Formula & System & Functional & Remark & Work function of the uncoated surface [eV] \\
\hline
pristine NiAl(110) & ordered monolayer of the carboxylic acid C5H10O2 (R-COOH → RCOO* + ½ H2, R = butyl), molecular coverage 3.46 nm⁻², 2 per periodic cell & optB88-vdW on rev-vdW-DF2 geometries & not checked against measurements; noisy by about 0.05 eV & 4.88 \\
bare Pt(111) & ordered monolayer of the alkyne C20H38 (R-C≡CH → RCC* + ½ H2, R = octadecyl), 4.28 molecules per nm², 2 per cell & r2SCAN+rVV10 on rev-vdW-DF2 geometries & not checked against measurements & 5.84 \\
bare RuAl(110) & ordered monolayer of the phosphonic acid C6H7O3P (R-PO(OH)2 → RPO3* + H2, R = phenyl), 3.19 molecules per nm², 2 per cell & r2SCAN+rVV10 on rev-vdW-DF2 geometries & not checked against measurements; r2SCAN+rVV10's magnetism here may be an artefact & 4.82 \\
pristine ZrN(100) & ordered monolayer of the thiol C8H18S (R-SH → RS* + ½ H2, R = octyl), molecular coverage 3.82 nm⁻², 2 per periodic cell & optB88-vdW on rev-vdW-DF2 geometries & not checked against measurements; noisy by about 0.05 eV & 2.70 \\
clean iridium (111) surface & ordered monolayer of the thiol C7H8S (R-SH → RS* + ½ H2, R = benzyl), molecular coverage 4.49 nm⁻², 2 per periodic cell & BEEF-vdW on rev-vdW-DF2 geometries & not checked against measurements & 5.72 \\
clean tantalum (110) surface & ordered monolayer of the thiol C11H25NS (R-SH → RS* + ½ H2, R = 11-aminoundecyl), molecular coverage 5.21 nm⁻², 2 per periodic cell & optB88-vdW on rev-vdW-DF2 geometries & not checked against measurements; noisy by about 0.05 eV & 4.99 \\
clean niobium (110) surface & ordered monolayer of the phosphonic acid C18H39O3P (R-PO(OH)2 → RPO3H* + ½ H2, R = octadecyl), molecular coverage 5.21 nm⁻², 2 per periodic cell & optB88-vdW on rev-vdW-DF2 geometries & not checked against measurements; noisy by about 0.05 eV & 4.71 \\
pristine TiN(100) & ordered monolayer of the carboxylic acid C19H38O2 (R-COOH → RCOO* + ½ H2, R = octadecyl), molecular coverage 3.74 nm⁻², 1 per periodic cell & optB88-vdW on rev-vdW-DF2 geometries & not checked against measurements; noisy by about 0.05 eV & 3.20 \\
bare Cu(100) & ordered monolayer of the phosphonic acid C11H26NO3P (R-PO(OH)2 → RPO3H* + ½ H2, R = 11-aminoundecyl), 5.26 molecules per nm², 2 per cell & rev-vdW-DF2 & not checked against measurements & 4.81 \\
clean aluminum (111) surface & ordered monolayer of the alcohol C18H38O (R-OH → RO* + ½ H2, R = octadecyl), molecular coverage 4.84 nm⁻², 1 per periodic cell & rev-vdW-DF2 & not checked against measurements & 4.32 \\
clean rhodium (111) surface & ordered monolayer of the phosphonic acid C6H6F9O3P (R-PO(OH)2 → RPO3H* + ½ H2, R = 1H,1H,2H,2H-perfluorohexyl), molecular coverage 2.3 nm⁻², 1 per periodic cell & optB88-vdW on rev-vdW-DF2 geometries & not checked against measurements; noisy by about 0.05 eV & 5.46 \\
clean titanium (0001) surface & ordered monolayer of the carboxylic acid C13H26O2 (R-COOH → RCOO* + ½ H2, R = dodecyl), molecular coverage 3.85 nm⁻², 2 per periodic cell & rev-vdW-DF2 & not checked against measurements; r2SCAN+rVV10's magnetism here may be an artefact & 4.59 \\
clean palladium (111) surface & ordered monolayer of the phosphonic acid C6H7O3P (R-PO(OH)2 → RPO3H* + ½ H2, R = phenyl), molecular coverage 4.36 nm⁻², 2 per periodic cell & optB88-vdW on rev-vdW-DF2 geometries & not checked against measurements; r2SCAN+rVV10's magnetism here may be an artefact; noisy by about 0.05 eV & 5.57 \\
bare Ag(111) & ordered monolayer of the amine C8H19N (R-NH2 → RNH2*, R = octyl), 5.56 molecules per nm², 2 per cell & r2SCAN+rVV10 on rev-vdW-DF2 geometries & not checked against measurements & 4.53 \\
pristine RuO2(110) & ordered monolayer of the sulfonic acid C6H6O3S (R-SO3H → RSO3* + H*, R = phenyl, H* on a surface anion), molecular coverage 3.4 nm⁻², 2 per periodic cell & BEEF-vdW on rev-vdW-DF2 geometries & not checked against measurements; r2SCAN+rVV10's magnetism here may be an artefact & 5.78 \\
bare WC(0001), ending in W & ordered monolayer of the carboxylic acid C19H38O2 (R-COOH → RCOO* + ½ H2, R = octadecyl), molecular coverage 3.9 nm⁻², 2 per periodic cell & BEEF-vdW on rev-vdW-DF2 geometries & not checked against measurements & 5.11 \\
bare tetragonal W2N(001), of the β-Mo2N type & ordered monolayer of the carboxylic acid C9H18O2 (R-COOH → RCOO* + ½ H2, R = octyl), 5.46 molecules per nm², 1 per cell & r2SCAN+rVV10 on rev-vdW-DF2 geometries & not checked against measurements & 3.92 \\
bare θ-TaN(0001), Ta termination & ordered monolayer of the phosphonic acid C8H19O3P (R-PO(OH)2 → RPO3H* + ½ H2, R = octyl), molecular coverage 4.48 nm⁻², 1 per periodic cell & r2SCAN+rVV10 on rev-vdW-DF2 geometries & not checked against measurements & 5.25 \\